First-principles data

MnTi2Br6 in C2/m / r²SCAN+U / net magnetic moment μ 0.00 μB/atom
cubic ZnFe₃ in Pm3̄m / r²SCAN / net magnetic moment μ 1.95 μB/atom
orthorhombic GaTeBr in Pnnm / GGA-PBE / net magnetic moment μ 0.00 μB/atom
Y2Co15Ni2 in C2/m / r²SCAN / net magnetic moment μ 1.39 μB/atom
cubic VMnSe₂ in Fd3̄m / r²SCAN / net magnetic moment μ 0.00 μB/atom
NaLaPb in Pnma / r²SCAN / net magnetic moment μ 0.00 μB/atom
rhombohedral NbKO₃ / r²SCANh / net magnetic moment μ 0.00 μB/atom
orthorhombic GaLuSrO₄ in Pnma / r²SCAN / net magnetic moment μ 0.00 μB/atom
La2PBr2 in R-3m / r²SCAN+rVV10 / net magnetic moment μ 0.00 μB/atom
orthorhombic SrLi₂Ge in Pmmn / r²SCAN / net magnetic moment μ 0.00 μB/atom
HfNi3Ga2 in P-3m1 / GGA-PBE / net magnetic moment μ 0.00 μB/atom
orthorhombic Ir₂NiTa in Cmcm / r²SCAN / net magnetic moment μ 0.00 μB/atom